- InGaZnO4 (amorphous, quench rate = 3 K/ps), In atom (bonded to 6 O at 2.09 to 2.38 Å), no defects, quench #4: HSE06 on r2SCAN geometries (remark: such values missed their lab check, which had only other elements; a learned potential made the glass) quadrupole coupling C_Q of ¹¹⁵In -245 MHz
- amorphous In-Ga oxide (In:Ga = 1:1), In atom (bonded to 5 O at 2.04 to 2.24 Å), defect-free, quenched sample 2: HSE06 on r2SCAN geometries (remark: such values missed their lab check, which had only other elements; a learned potential made the glass) quadrupole coupling C_Q of ¹¹⁵In -235 MHz
- amorphous In-Zn mixed oxide with a molar In-to-Zn ratio of 2:1, In atom (bonded to 6 O; 3.34 Å from the defect) at an O vacancy (charge 0; the missing O was bonded to 3 In and 1 Zn; nearest metals In at 1.7 Å, Zn at 1.8 Å, In at 2.2 Å, In at 3.0 Å and In at 3.3 Å): r²SCAN (remark: such values missed their lab check, which had only other elements; a learned potential made the glass; it may ionize in a larger cell) quadrupole coupling C_Q of ¹¹⁵In 84 MHz, field-gradient asymmetry η 0.40
- amorphous InGaZnO_x (In/Ga/Zn molar ratio 3/1/2), In atom (bonded to 6 O; 2.74 Å from the defect) at an O vacancy holding two H (charge +2; as one H on metal and a hydroxyl; the missing O was bonded to 2 In, 1 Ga and 1 Zn; nearest metals In at 2.0 Å, In at 2.2 Å, Ga at 2.2 Å, Zn at 2.9 Å and Ga at 3.4 Å): HSE06 on r2SCAN geometries (remark: such values missed their lab check, which had only other elements; a learned potential made the glass) quadrupole coupling C_Q of ¹¹⁵In 237 MHz
- amorphous InGaZnO_x (In/Ga/Zn molar ratio 2/1/2), In atom (bonded to 5 O; 3.33 Å from the defect) at an O vacancy holding one H (charge +1; as H on metal; the missing O was bonded to 2 Ga and 1 Zn; nearest metals Ga at 1.8 Å, Zn at 2.1 Å, Ga at 2.3 Å, Zn at 2.9 Å and In at 3.2 Å): LAK on r2SCAN geometries (remark: such values missed their lab check, which had only other elements; a learned potential made the glass) quadrupole coupling C_Q of ¹¹⁵In -168 MHz
- amorphous InGaZnO_x (In/Ga/Zn molar ratio 5/1/6), In atom (neighbours O at 2.05, 2.12, 2.17, 2.17 and 2.20 Å; nearest metal Zn at 2.96 Å; 2.46 Å from the defect) at an O vacancy (charge +2; the missing O was bonded to 3 In; nearest metals In at 2.3 Å, In at 2.5 Å, In at 3.0 Å, In at 3.2 Å and In at 3.3 Å): LAK on r2SCAN geometries (remark: such values missed their lab check, which had only other elements; a learned potential made the glass; includes a lasting rearrangement of the glass; the sign means little, as η is near 1) quadrupole coupling C_Q of ¹¹⁵In 301 MHz, field-gradient asymmetry η 0.91
- amorphous In-Ga-Zn oxide (In:Ga:Zn = 2:2:1), In atom (bonded to 5 O and 1 H; to 5 O without the defect; 1.91 Å from the defect) at interstitial H (charge -1; as H on metal; nearest metals Ga at 1.6 Å, In at 1.9 Å, Ga at 2.7 Å, Zn at 3.1 Å and Ga at 3.2 Å): HSE06 on r2SCAN geometries (remark: such values missed their lab check, which had only other elements; a learned potential made the glass; usually not the lowest form at this charge) quadrupole coupling C_Q of ¹¹⁵In -171 MHz
- amorphous In-Ga mixed oxide with a molar In-to-Ga ratio of 3:1, In atom (bonded to 5 O and 1 H; to 5 O without the defect; 2.04 Å from the defect) at interstitial H (charge -1; as H on metal; nearest metals In at 1.9 Å, In at 2.0 Å, Ga at 2.8 Å, Ga at 3.2 Å and In at 3.4 Å): HSE06 on r2SCAN geometries (remark: such values missed their lab check, which had only other elements; a learned potential made the glass; usually not the lowest form at this charge) quadrupole coupling C_Q of ¹¹⁵In -174 MHz
- amorphous In-Ga mixed oxide with a molar In-to-Ga ratio of 2:1, In atom (bonded to 5 O; to 6 O without the defect; 2.62 Å from the defect) at an O vacancy holding two H (charge +2; as one H on metal and a hydroxyl; the missing O was bonded to 3 In and 1 Ga; nearest metals In at 2.1 Å, Ga at 2.1 Å, In at 2.4 Å, In at 2.6 Å and In at 3.3 Å): LAK on r2SCAN geometries (remark: such values missed their lab check, which had only other elements; a learned potential made the glass) quadrupole coupling C_Q of ¹¹⁵In -216 MHz
- amorphous InGaZnO_x (In/Ga/Zn molar ratio 4/1/1), In atom (bonded to 5 O; to 4 O without the defect; 3.41 Å from the defect) at interstitial H (charge -1; as a hydroxyl; nearest metals Zn at 2.5 Å, In at 2.8 Å, In at 2.8 Å, Ga at 3.0 Å and Ga at 3.1 Å): HSE06 on r2SCAN geometries (remark: such values missed their lab check, which had only other elements; a learned potential made the glass; it may ionize in a larger cell; metals trap two of the electrons, and in HSE06 such forms are almost never as stable as charge +1) quadrupole coupling C_Q of ¹¹⁵In 256 MHz
- amorphous In-Ga-Zn oxide (In:Ga:Zn = 10:1:1), In atom (bonded to 6 O; 3.91 Å from the defect) at an O vacancy (charge 0; the missing O was bonded to 2 In and 1 Zn; nearest metals In at 1.7 Å, In at 1.9 Å, Zn at 2.1 Å, In at 3.4 Å and In at 3.5 Å): HSE06 on r2SCAN geometries (remark: such values missed their lab check, which had only other elements; a learned potential made the glass; it may ionize in a larger cell) quadrupole coupling C_Q of ¹¹⁵In 257 MHz
- amorphous InGaZnO_x (In/Ga/Zn molar ratio 1/3/6), In atom (bonded to 6 O; 3.62 Å from the defect) at an O vacancy (charge 0; the missing O was bonded to 4 Zn; nearest metals Zn at 1.6 Å, Zn at 1.7 Å, Zn at 1.8 Å, Zn at 1.9 Å and Zn at 2.7 Å): r²SCAN (remark: such values missed their lab check, which had only other elements; a learned potential made the glass) quadrupole coupling C_Q of ¹¹⁵In -118 MHz, field-gradient asymmetry η 0.38
- amorphous InGaZnO_x (In/Ga/Zn molar ratio 2/1/3), In atom (bonded to 5 O; 3.57 Å from the defect) at an O vacancy (charge 0; the missing O was bonded to 1 In, 2 Ga and 1 Zn; nearest metals Ga at 1.5 Å, In at 1.9 Å, Zn at 2.0 Å, Ga at 2.4 Å and In at 3.2 Å): LAK on r2SCAN geometries (remark: such values missed their lab check, which had only other elements; a learned potential made the glass) quadrupole coupling C_Q of ¹¹⁵In 190 MHz
- amorphous InGaZnO_x (In/Ga/Zn molar ratio 4/2/3), In atom (neighbours O at 2.05, 2.06, 2.16, 2.25, 2.37 and 2.51 Å; nearest metal Zn at 3.24 Å; 2.63 Å from the defect) at interstitial H (charge +1; as a hydroxyl; nearest metals Ga at 2.5 Å, In at 2.5 Å, In at 2.6 Å, Ga at 2.7 Å and In at 2.8 Å): LAK on r2SCAN geometries (remark: such values missed their lab check, which had only other elements; a learned potential made the glass) quadrupole coupling C_Q of ¹¹⁵In -345 MHz, field-gradient asymmetry η 0.71
- amorphous In-Ga-Zn oxide (In:Ga:Zn = 2:1:1), In atom (bonded to 6 O; to 5 O without the defect; 2.75 Å from the defect) at interstitial H (charge +1; as a hydroxyl; nearest metals In at 2.6 Å, In at 2.8 Å, In at 2.8 Å, In at 3.0 Å and Ga at 3.1 Å): LAK on r2SCAN geometries (remark: such values missed their lab check, which had only other elements; a learned potential made the glass; the sign means little, as η is near 1) quadrupole coupling C_Q of ¹¹⁵In 304 MHz
- amorphous In-Zn mixed oxide with a molar In-to-Zn ratio of 1:3, In atom (bonded to 5 O; 2.79 Å from the defect) at interstitial H (charge -1; as a hydroxyl; nearest metals Zn at 2.6 Å, In at 2.7 Å, In at 2.8 Å, Zn at 2.9 Å and Zn at 2.9 Å): LAK on r2SCAN geometries (remark: such values missed their lab check, which had only other elements; a learned potential made the glass; it may ionize in a larger cell; metals trap two of the electrons, and in HSE06 such forms are almost never as stable as charge +1) quadrupole coupling C_Q of ¹¹⁵In 79 MHz